Simulation summary

Formula & Space group & System & Method & Remark & Result \\
\hline
orthorhombic Ti$_2$NF$_2$Cl & Pmmm & - & rSCAN & - & D(E) averaged from about 0.2 eV below to about 0.2 eV above E$_F$ 0.408 states/eV per atom \\
tetragonal Hf$_4$CrN$_5$ & I4/m & -3% biaxial strain in the (001) plane, other dimensions held & MS2 & doubtful: the cells may be in different spin or electronic states, so their differences needn't come from the stated change & D(E) averaged from about 0.2 eV below to about 0.2 eV above E$_F$ 0.345 states/eV per atom; spin polarisation near the Fermi level 8.61 %; max. atomic spin moment m$_s$ 2.258 μB \\
trigonal Nb$_6$CN$_2$ & P$\bar{3}$m1 & -3% biaxial strain in the (0001) plane & AM05 & doubtful: the average over energy may be far from the value at the Fermi level itself, and can even change the other way & D(E) averaged from about 0.2 eV below to about 0.2 eV above E$_F$ 0.466 states/eV per atom \\
Heusler LiAg$_2$Sn & - & - & DFT (r2SCAN) & - & D(E) averaged from about 0.2 eV below to about 0.2 eV above E$_F$ 0.228 states/eV per atom; mean Fermi velocity ⟨v$_F$⟩ 12.34 10⁵ m/s \\